First-principles data

[B3LYP-D4/C-PCM] first intermediate in the aqueous cleavage of the Si-N bond of Si(NH2)3-NHSiF3 (a cluster model of silicon nitride) by acid hydrolysis with H3O⁺, 3 further explicit waters, etchant at 1 mol/L, associative path; at this point: adduct: Si-N distance (bond to the leaving group) = 1.762 Å, Si-O distance (new bond) = 1.888 Å, angle between the new bond and the bond to the leaving group = 87 degrees
[r²SCAN ΔSCF] In-Ga-Zn oxide (amorphous, 3:1:2 metal atomic ratio), Ga atom (neighbours O at 1.82, 1.83 and 1.86 Å; H at 1.73 Å; nearest metal Zn at 2.99 Å; 1.73 Å from the defect) at an O vacancy holding one H (charge -1; as H on metal; the missing O was bonded to 1 In, 1 Ga and 2 Zn; nearest metals Zn at 1.9 Å, Ga at 1.9 Å, Zn at 2.4 Å, In at 3.2 Å and Ga at 3.4 Å) (remark: not checked against measurements; a learned potential made the glass; it may ionize in a larger cell; metals trap two of the electrons, and in HSE06 such forms are almost never as stable as charge +1; without the cell's charged background, about 0.2 eV higher per unit of positive charge): core-level Ga 2p binding-energy shift (relative to its element's mean in the defect-free film) = 0.53 eV
[HSE06 on r²SCAN geometries] amorphous In-Ga oxide (In:Ga = 3:1), In atom (bonded to 5 O and 1 H; to 6 O without the defect; 2.05 Å from the defect) at interstitial H (charge -1; as H on metal; nearest metals In at 1.8 Å, In at 2.0 Å, Ga at 3.3 Å, Ga at 3.4 Å and Ga at 3.5 Å) (remark: such values missed their lab check, which had only other elements; a learned potential made the glass; usually not the lowest form at this charge; includes a lasting rearrangement of the glass): quadrupole coupling C_Q of ¹¹⁵In = -139 MHz
[PBE0-D3(BJ)/SMD//B3LYP-D4] the aqueous cleavage of the Si-Ge bond of SiH(GeH3)F-GeH3 (a cluster model of SiGe) by HF2⁻, 3 further explicit waters, etchant at 1 mol/L, associative path (remark: this method missed its lab check; rough, as its top isn't a saddle; B3LYP-D4 and ωB97M-V disagree, so the saddle may be misplaced; ωB97M-V's barriers for Ge and SiGe are far above those from measured etch rates): Gibbs energy barrier at 25 °C (largest rise from the reactants or any minimum reached first) = 63.0 kJ/mol, log10 of the Eyring rate per bond in s⁻¹ (25 °C, 1 mol/L of etchant) = 1.7
[DFT-r2SCAN] rearranged form of amorphous Si3N4 with NH2 and NH, one impact of a neutral 25 eV Ar atom, incident along the normal, on a line that passes 1.32 Å from N 3.1 Å below the top and 1.86 Å from N 2.8 Å below the top, slab at 0 K, at the moment of the greatest force on the projectile (remark: not checked against measurements; one trajectory, not a mean; a learned potential made the glass): potential energy (relative to the slab at rest and the projectile far away) = 13.89 eV
[HSE06-D3(BJ)//r²SCAN+rVV10] Si(111) terminated with one H per outermost Si atom, etch step (*Si)SiCl3 + Cl(g) → *Si• + SiCl4(g) (Cl• breaking the last Si-Si back bond; once the site has reacted with 2 HCl), 1.15 nm² cell (remark: this method missed its lab check on barriers; a barrierless path may exist; its electronic state is in doubt; semilocal DFT tends to lower or remove radicals' barriers; the path was followed in a higher electronic state; without the halogen atom's spin-orbit coupling): transition-state energy (relative to the separated reactants) = 0.30 eV
[DFT-r2SCAN] In-Ga-Zn oxide (amorphous, 1:3:2 metal atomic ratio), Ga atom (bonded to 4 O; 3.06 Å from the defect) at an O vacancy holding two H (charge +2; as one H on metal and a hydroxyl; the missing O was bonded to 2 Ga and 1 Zn; nearest metals Ga at 1.7 Å, Zn at 1.9 Å, Ga at 2.5 Å, Ga at 3.1 Å and In at 3.5 Å) (remark: not checked against measurements; a learned potential made the glass; without the cell's charged background, about 0.2 eV higher per unit of positive charge; with the core hole its sign may differ): initial-state Ga 1s binding-energy shift (relative to its element's mean in the defect-free film) = -0.21 eV, initial-state Ga 1s binding-energy shift (relative to the same atom without the defect) = -0.12 eV
[DFT-r2SCAN] a-InGaO (In:Ga = 1:1), Ga atom (bonded to 4 O; 3.51 Å from the defect) at an O vacancy holding one H (charge -1; as H on metal; the missing O was bonded to 2 In and 1 Ga; nearest metals Ga at 1.7 Å, In at 2.3 Å, In at 2.4 Å, Ga at 3.1 Å and In at 3.2 Å) (remark: such values missed their lab check; a learned potential made the glass; metals trap two of the electrons, and in HSE06 such forms are almost never as stable as charge +1): quadrupole coupling C_Q of ⁷¹Ga = -19.1 MHz, field-gradient asymmetry η = 0.88
[HSE06 on r²SCAN geometries] 3C-SiC (F-43m) containing 1.8×10²¹ cm⁻³ of substitutional N_Si (3.7% of the Si sublattice), periodic array of neutral dopants, at the undoped r2SCAN lattice, site symmetry 3m, no spin-orbit coupling (remark: not checked against measurements; the valence band edge is ill-defined): theoretical mean energy of the minority-spin impurity band in the gap (above the valence band edge) = 0.35 eV, theoretical bottom of the minority-spin impurity band in the gap (above the valence band edge) = -0.32 eV, theoretical top of the minority-spin impurity band in the gap (above the valence band edge) = 0.74 eV, filling of the minority-spin impurity band in the gap = 100 %, share on N of the minority-spin impurity band in the gap = 19 %, share on N's neighbors of the minority-spin impurity band in the gap = 24 %
[HSE06 on r²SCAN geometries] amorphous In-Ga-Zn oxide (In:Ga:Zn = 1:1:4), O atom (of a hydroxyl; neighbours Zn at 2.01 Å (which has 4 O), Zn at 2.09 Å (5 O), In at 2.21 Å (6 O); H at 0.974 Å; 0.97 Å from the defect) at interstitial H (charge +1; as a hydroxyl; nearest metals Zn at 2.3 Å, Zn at 2.5 Å, Zn at 2.5 Å, In at 2.6 Å and Ga at 2.7 Å) (remark: such values missed their lab check; a learned potential made the glass): quadrupole coupling C_Q of ¹⁷O = -4.77 MHz, field-gradient asymmetry η = 0.44
[ωB97X-D3(BJ)] gaseous ZrCl(OMe)3⁺, doublet, cation of: chlorotrimethoxozirconium: lowest Hirshfeld spin population on one methoxo ligand = 0.02, highest Hirshfeld spin population on one methoxo ligand = 0.96
[HSE06 on r²SCAN geometries] amorphous InGaZnO4 of low density (5.53 g/cm³), O atom (bonded to 2 Ga and 1 Zn at 1.83 to 1.93 Å), defect-free, quenched sample 1 (remark: such values missed their lab check; a learned potential made the glass): quadrupole coupling C_Q of ¹⁷O = 5.73 MHz
[rev-vdW-DF2] CH₃CH₂CH₂CH₃ on the (111) surface of nickel (remark: this method missed its lab check on binding energies): harmonic free energy of adsorption at 10 Pa (200 °C) = 0.65 eV, harmonic free energy of adsorption at 10 Pa (300 °C) = 0.87 eV, harmonic free energy of adsorption at 10 Pa (400 °C) = 1.10 eV
[r²SCAN+rVV10] bare Ru(0001), full inhibitor layer of N,N-dimethylaniline (bound by PhNMe2 → C8H10N* + ½ H2), 1.57 nm² cell, 1.9 molecules per nm²: mean length of the N-Ru bonds to the surface = 2.25 Å, mean length of the C-Ru bonds to the surface = 2.24 Å, mean Bader charge of a molecule's largest adsorbed fragment = -0.83 e, change in the cell's dipole moment from the uninhibited surface (positive if its positive end points outward) = 1.82 e Å
[optB86b-vdW on r²SCAN geometries] pentatitanium trisilicide (No. 193), Znᵢ (remark: not checked against measurements): solution energy (against bulk Zn) = 1.11 eV
[DFT-HSE06] m-hafnia, Va_O-Va_Hf pair, charge -3, spin 1/2, on the O site with 3 Hf at a mean 2.08 Å, about C1 symmetry, nucleus: O with 2 Hf at 1.93 Å, 3.74 Å from the atom with the most spin: net p spin on the atom (in its PAW sphere) = 0.005 electrons
[PBEsol on rescaled r²SCAN geometries] Ir (Fm-3m), free-standing 1.11 nm thick (111) film, 5 atomic layers, with 7.8 N atoms/nm² adsorbed in an ordered layer on the top face, 300 K, current along [10-1] (remark: not checked against measurements): ballistic conductance per width (Fermi level shifted by -0.2 eV) = 20.0 G₀/nm, ballistic conductance per width (Fermi level shifted by -0.1 eV) = 20.5 G₀/nm, ballistic conductance per width (Fermi level shifted by +0.1 eV) = 19.4 G₀/nm, ballistic conductance per width (Fermi level shifted by +0.2 eV) = 20.4 G₀/nm
[LAK ΔSCF on r²SCAN geometries] amorphous HfO₂ MIM capacitor with Ru(0001) electrodes, O atom (bonded to 2 Hf at 2.00 to 2.03 Å and 1 Ru at 2.32 Å; 2.4 Å into the amorphous HfO2 from the electrode's outer plane) in a stack (remark: atoms' shifts narrowly missed their lab check; one small model of the interface; the stack has a lower, rebuilt form; the shift's zero is unsure by a few tenths of an eV): core-level O 1s binding-energy shift (relative to the mean line 3 to 5.5 Å from the metal in the amorphous HfO2) = -0.17 eV
[HISS] N on O's site in amorphous In-Ga oxide (In:Ga = 2:1), at an O site originally bonded to Ga at 1.86 Å, Ga at 1.94 Å, In at 2.26 Å, Fermi level at the conduction band minimum, against ½N2 and ½O2 (remark: a learned potential made the glass; not checked against measurements, and a related check on crystals missed; a single hole may be bound too weakly; one site in one model): formation energy (charge 0) = 4.90 eV
[harmonic transition-state theory on rev-vdW-DF2] the reaction SiCl2N(C(CH3)(NCH3))(CH3)* → Me-amd* + SiCl2* on Ni/Si-terminated NiSi(010) (axes b < a < c), Me-amd: N,N'-dimethylacetamidinate (remark: this method missed its lab check on barriers): log10 of the forward rate constant in s⁻¹ (200 °C) = 9.2, log10 of the forward rate constant in s⁻¹ (300 °C) = 9.9, log10 of the forward rate constant in s⁻¹ (400 °C) = 10.5, log10 of the backward rate constant in s⁻¹ (300 °C, per site at unit coverages) = 3.9
[PBEsol on r²SCAN+rVV10 geometries] perovskite (SrTiO₃)_8 containing 7 substitutional Ca at Sr positions, one quasi-random cell, stress-free, space group Pm, pseudocubic axes a ≤ b ≤ c (remark: not checked against measurements): mean Born effective charge of Ca along a = 2.43 e, mean Born effective charge of Ca along b = 2.43 e, mean Born effective charge of Ca along c = 2.50 e, mean Born effective charge of Sr along a = 2.45 e, mean Born effective charge of Sr along b = 2.64 e, mean Born effective charge of Sr along c = 2.33 e
[LAK on r²SCAN geometries] a-InZnO (In:Zn = 2:1), O atom (neighbours Zn at 2.09 Å (which has 5 O), Zn at 2.14 Å (5 O), In at 2.22 Å (6 O), In at 2.25 Å (5 O); 2.76 Å from the defect) at an O vacancy holding one H (charge 0; as H on metal; the missing O was bonded to 3 In; nearest metals In at 2.0 Å, In at 2.0 Å, In at 2.7 Å, In at 3.4 Å and In at 3.5 Å) (remark: a learned potential made the glass; it may ionize in a larger cell; this form is never the stable one in HSE06): net s spin on the atom (in its PAW sphere) = 0.005 electrons, net p spin on the atom (in its PAW sphere) = 0.053 electrons
[r²SCAN+rVV10] single In atom on unsupported graphene with a 5-7-7-5 Stone-Wales defect, where it lands (remark: this method missed its lab check; the atom heals the defect): distance from the sheet's mid-plane = 2.51 Å
[r²SCAN+rVV10] α-cristobalite SiO₂(101) with 4.9 Q3 silanols (single Si-OH) per nm², reaction O-Si(OEt)3* + H2O → O-Si(OH)(OEt)2* + EtOH (co-reactant's ligand exchange; following O-H* + Si(OEt)4 → O-Si(OEt)3* + EtOH; the grafted Si is bonded to one O of the surface), 1.63 nm² cell: zero-point correction to the adsorption energy before reaction = 0.11 eV, zero-point correction to the reaction energy (from the separated reactants to the separated products) = 0.05 eV
[harmonic transition-state theory on rev-vdW-DF2] cyclo[CCHCH₂CHCHCHCHCH]* → cyclo[CCCH₂CHCHCHCHCH]* + H* on Cu(111) (remark: this method missed its lab check on barriers): log10 of the forward rate constant in s⁻¹ (200 °C) = 3.4, log10 of the forward rate constant in s⁻¹ (300 °C) = 5.2, log10 of the forward rate constant in s⁻¹ (400 °C) = 6.5, log10 of the backward rate constant in s⁻¹ (300 °C, per site at unit coverages) = 6.4
[ωB97M-V/SMD//B3LYP-D4] aqueous cleavage of the Ge-O bond of GeH2(GeH3)-OH (a cluster model of germanium) by HF with H3O⁺, 3 further explicit waters, etchant at 1 mol/L, its parts already together, associative path (remark: this method missed its lab check; no saddle was found, so a constrained structure stands in for it): electronic energy of the second transition state relative to the separated reactants (Ge-O breaks) = -48.1 kJ/mol
[r²SCAN+rVV10//rev-vdW-DF2] reaction W(N(CH3)2)2* + H* → W(N(CH3)2)* + HN(CH3)2* on W(110) (remark: the same calculation in rev-vdW-DF2 missed its lab check; no saddle was found on the path): energy of the proposed path's top above the separately adsorbed reactants = 2.32 eV
[DD-PBE0] H_i in a-In-Zn-O (In:Zn = 1:1), 162-atom sample no. 3, Fermi level at the conduction band minimum, against ½H2 (remark: a learned potential made the glass; not checked against measurements): formation energy at the most stable site (charge +1) = -1.06 eV, formation energy at the most stable site (charge -1, counting only the hydride at -1) = 0.95 eV
[ωB97M-V//ωB97X-D3(BJ)] gaseous Si5H12, name: neopentasilane: vertical ionization energy = 9.72 eV, adiabatic ionization energy = 8.80 eV
[DFT-r2SCAN] (100)-oriented niobium monocarbide surface (No. 225), 15.7 Å slab, relaxed in the 1×1 cell, cut between atomic planes 2.24 Å apart, with Nb and C outermost on both sides, for the C atom 2.23 Å below the outermost atom: outward displacement from the bulk site = 0.02 Å, lateral displacement from the bulk site = 0.00 Å, Bader charge = -1.82 e, shortest C-Nb distance = 2.053 Å
[rev-vdW-DF2] sublimation of crystalline Ta₄F₂₀ as intact molecules, molecular crystal, space group C2/m, 1 formula unit per primitive cell (remark: this method missed its lab check on differences between like compounds; probably too high, as the crystal has no thermal expansion or disorder; a very soft mode may overstate the entropy and pressure): sublimation entropy at 298 K and 1 bar = 302 J/(mol K)
[PBEsol (partly with r²SCAN force constants) + T-matrix and Boltzmann transport] zinc-blende ZnSe, Sn_Zn, charge +2, no free-carrier scattering, 1e20 defects/cm³, 300 K, relaxation-time approximation (remark: the same calculation in r2SCAN missed its lab check on dopants that give free carriers; the defect's scattering is probably a little low; the change in the bonds probably reaches beyond the atoms calculated): phonon frequency (below which 50% of the heat is carried) = 1.1 THz, phonon mean free path (below which 50% of the heat is carried) = 190 nm